According to r²SCAN, Mg<sub>2</sub>Hg<sub>4</sub>Se<sub>5</sub>S in Cm, no. 8 has a formation energy per atom of -0.66 eV/atom.
At the GGA-PBEsol level, NiPtSb2 in P-3m1 shows a formation energy per atom of -0.37 eV/atom.